Simulation summary

1. InGaZnO4 (amorphous), Zn atom (with a share of the trapped electrons; neighbours O at 1.94 and 2.13 Å; H at 1.86 Å; nearest metal Ga at 2.46 Å; 1.75 Å from the defect) at an O vacancy holding one H (charge -1; as H on metal; the missing O was bonded to 1 In, 2 Ga and 1 Zn; nearest metals Zn at 1.8 Å, Ga at 2.2 Å, Ga at 2.4 Å, In at 2.5 Å and Ga at 2.9 Å): DFT-r2SCAN (remark: such values missed their lab check; a learned potential made the glass; it may ionize in a larger cell; metals trap two of the electrons, and in HSE06 such forms are almost never as stable as charge +1; includes a lasting rearrangement of the glass; the sign means little, as η is near 1) ⁶⁷Zn quadrupole coupling C_Q (eQV_zz/h) -20.4 MHz, electric-field-gradient (EFG) asymmetry η 0.94